Computed values

| Formula | Symmetry | Case | Functional | Remark | Result |
|---|---|---|---|---|---|
| orthorhombic Cu<sub>12</sub>Sb<sub>3</sub>AsS<sub>16</sub> | Amm2 | (100)-oriented surface, outermost layer Cu<sub>2</sub>S<sub>2</sub>, subsurface CuAsS<sub>2</sub> and, on the other side, outermost layer CuSbS<sub>2</sub>, subsurface S, 2 Cu, S, CuSbS<sub>2</sub> and S | DFT (r2SCAN) | - | average surface energy of the two slab faces 0.33 J m-2; mean direction-averaged surface stress (tensile positive) 0.6 N/m |
| cubic CaTiO<sub>3</sub> | - | (210)-oriented surface, outermost layer TiO<sub>2</sub>, subsurface CaO, from the bulk band edges | DFT (r2SCAN) | - | electron affinity χ 3.69 eV |
| rhombohedral Li<sub>7</sub>TaO<sub>6</sub> | R3 | Cl incorporated on the O sublattice, site multiplicity 9, Wyckoff letter b, coordinates 0.06, 0.35, 0.93 | r2SCAN with HSE06 band edges | - | transition level ε(+/0) measured from the VBM 5.20 eV; transition level ε(+/0) measured down from the CBM 0.89 eV |
| anduoite (RuAs<sub>2</sub>) | - | one arsenic and one ruthenium atom with their lattice sites swapped, charge: 0 | DFT (r2SCAN) | - | antisite pair formation energy (nearby sites) 5.71 eV |
| Mn4OF6 | P42/nmc | (100) surface, ending in 2 F over 2 Mn, from the bulk band edges | hybrid DFT (HSE06) | - | ionisation energy 6.10 eV |
| tetragonal SrMnNiP<sub>2</sub> | I-4m2 | (103)-oriented surface, outermost layer Mn, subsurface P | DFT (r2SCAN) | - | work function 3.21 eV |
| monoclinic TiAs<sub>2</sub>O<sub>7</sub> | C2/c | Ti self-interstitial | r2SCAN with HSE06 band edges | further charges may be stable | zero-phonon line (ZPL) for hole capture at q = +3 2.36 eV; structural relaxation energy after a defect of charge +3 captures a hole 0.84 eV; mean energy of the phonons coupled to hole capture by a centre of charge +3 84 meV; lower limit on the Huang–Rhys factor for hole capture by a center of charge +3 10.0; classical barrier ΔE<sub>b</sub> for non-radiative hole capture in the +3 charge state 0.69 eV; luminescence peak if a centre of charge +3 captures a hole radiatively 1.52 eV |
| Ru<sub>0.367</sub>Ga<sub>0.633</sub>Sb | F-43m | configurationally random alloy | r2SCAN+rVV10 | The cell didn't keep the structure that is given, since its atoms moved up to 2.6 Å from their sites and it was strained by 10%, so its values are those of a distorted form | mixing enthalpy -38.8 meV/atom; interaction parameter Ω -0.334 eV per shared site; theoretical density 6.99 g/cm³; relative volume of mixing ΔV<sub>mix</sub>/V<sub>Vegard</sub> -9.3 % |
| monoclinic YSc<sub>5</sub>N<sub>6</sub> | C2/m | neutral vacant Sc site, 4g position, fractional coordinates 0, 0.33, 0, Sc-rich chemical potential | DFT (r2SCAN) | - | formation energy before geometry optimization 11.03 eV |
| orthorhombic Bi<sub>3</sub>AlO<sub>6</sub> | Cmc2<sub>1</sub> | (110)-oriented surface, outermost layer O, subsurface Bi, O and Al, from the bulk band edges | DFT (r2SCAN) | - | electron affinity χ 2.70 eV |
| hexagonal Al<sub>5</sub>C<sub>3</sub>N | P6<sub>3</sub>/mmc | C-on-Al antisite defect, Wyckoff position 4f (1/3, 2/3, 0.05) | hybrid DFT (HSE06) | - | transition level ε(+/-) measured from the VBM 1.85 eV; transition level ε(+/-) measured down from the CBM 0.47 eV |
| orthorhombic BaCu<sub>2</sub>S<sub>2</sub> | - | (100)-oriented surface, outermost layer Ba, subsurface S | DFT (r2SCAN) | - | occupied surface-state energy relative to the VBM 0.16 eV; direction-averaged surface stress (tensile positive) -0.9 N/m |
| rhombohedral Sb<sub>2</sub>TeSe<sub>2</sub> | R3m | Sn incorporated on the Sb sublattice, 3a site at x = 0, y = 0, z = 0.21, growth conditions giving the lowest defect formation energy | r2SCAN+rVV10 with HSE06 band edges | - | defect formation energy of the 0 charge state for E<sub>F</sub> at the valence band edge 0.29 eV; defect formation energy of the -1 charge state for E<sub>F</sub> at the valence band edge 0.29 eV |
| monoclinic SrTcBr<sub>6</sub> | C2/m | - | r2SCAN+rVV10 | - | d<sub>NN</sub>(Tc–Br) 2.49 Å; d<sub>NN</sub>(Sr–Br) 3.03 Å |
| hexagonal In<sub>3</sub>PO<sub>4</sub> | P6<sub>3</sub> | interstitial H, at the allowed chemical potentials that minimize its formation energy | r2SCAN with HSE06 band edges | - | ΔH<sub>f</sub> (E<sub>F</sub> = E<sub>VBM</sub> + E<sub>g</sub>/2) 1.49 eV |
| monoclinic Lu<sub>2</sub>O<sub>2</sub>(O<sub>2</sub>) | C2/m | (001)-oriented surface, outermost layer O, subsurface Lu, from the bulk band edges | hybrid DFT (HSE06) | - | electron affinity χ 0.80 eV |